Computed values

hexagonal TiPtIn [P-62m] by AM05 (remark: doubtful: it includes the strain energy of another functional's geometry) → formation energy -0.57 eV per atom
tetragonal ScMn2In4 [I4/mmm] by MS-B86bl (remark: doubtful: it includes the strain energy of another functional's geometry) → formation energy -0.09 eV per atom